First-principles data

BeBaSiO2F4 in P-1, V_F / the study of a defect in DD-RSH-CAM (with r2SCAN's lattice and size correction) / anion vacancy's donor level below the conduction-band bottom, by DD-RSH-CAM: 0.61 eV / defect's acceptor level by DD-RSH-CAM, above the valence-band top: 10.74 eV / defect's deepest level by DD-RSH-CAM, from the nearer band edge: 0.61 eV
BaZn(CN2)2 in I-42d, N vacancy / the study of a defect in DD-RSH-CAM (with r2SCAN's lattice and size correction) / anion vacancy's donor level below the conduction-band bottom, by DD-RSH-CAM: 2.16 eV / defect's acceptor level by DD-RSH-CAM, above the valence-band top: 4.73 eV / defect's deepest level by DD-RSH-CAM, from the nearer band edge: 2.16 eV
Al2ZnSiN4 in Pmn2_1, V_N / the study of a defect in DD-RSH-CAM (with r2SCAN's lattice and size correction) / anion vacancy's donor level below the conduction-band bottom, by DD-RSH-CAM: 1.41 eV / defect's acceptor level by DD-RSH-CAM, above the valence-band top: 4.98 eV / defect's deepest level by DD-RSH-CAM, from the nearer band edge: 1.54 eV
SrHfO3 in Pnma, O vacancy / the study of a defect in DD-RSH-CAM (with r2SCAN's lattice and size correction) / anion vacancy's donor level below the conduction-band bottom, by DD-RSH-CAM: 1.89 eV / defect's deepest level by DD-RSH-CAM, from the nearer band edge: 2.82 eV
MgLiCl3 in R3c, V_Cl / the study of a defect in DD-RSH-CAM (with r2SCAN+rVV10's lattice and size correction) / anion vacancy's donor level below the conduction-band bottom, by DD-RSH-CAM: 2.47 eV / defect's acceptor level by DD-RSH-CAM, above the valence-band top: 6.30 eV / defect's deepest level by DD-RSH-CAM, from the nearer band edge: 2.47 eV
B-type yttria, V_O / the study of a defect in DD-RSH-CAM (on r2SCAN's structures) / anion vacancy's donor level below the conduction-band bottom, by DD-RSH-CAM: 1.75 eV / defect's acceptor level by DD-RSH-CAM, above the valence-band top: 6.09 eV / defect's deepest level by DD-RSH-CAM, from the nearer band edge: 2.32 eV
MgRaCl4 in I4_1/a, V_Cl / the study of a defect in DD-RSH-CAM (with r2SCAN+rVV10's lattice and size correction) / anion vacancy's donor level below the conduction-band bottom, by DD-RSH-CAM: 1.85 eV / defect's acceptor level by DD-RSH-CAM, above the valence-band top: 6.80 eV / defect's deepest level by DD-RSH-CAM, from the nearer band edge: 1.85 eV
orthorhombic perovskite PaNaO3, V_O / the study of a defect in DD-RSH-CAM (with r2SCAN's lattice and size correction) / anion vacancy's donor level below the conduction-band bottom, by DD-RSH-CAM: 1.88 eV / defect's deepest level by DD-RSH-CAM, from the nearer band edge: 3.15 eV
wurtzite-derived beryllium silicon nitride, V_N / the study of a defect in DD-RSH-CAM (with r2SCAN's lattice and size correction) / anion vacancy's donor level below the conduction-band bottom, by DD-RSH-CAM: 2.25 eV / defect's acceptor level by DD-RSH-CAM, above the valence-band top: 5.65 eV / defect's deepest level by DD-RSH-CAM, from the nearer band edge: 2.25 eV
dysprosium aluminate (DyAlO3) in Pnma, V_O / the study of a defect in DD-RSH-CAM (with r2SCAN's lattice and size correction) (remark: 4f levels left out) / anion vacancy's donor level below the conduction-band bottom, by DD-RSH-CAM: 3.89 eV / defect's acceptor level by DD-RSH-CAM, above the valence-band top: 7.64 eV / defect's deepest level by DD-RSH-CAM, from the nearer band edge: 4.44 eV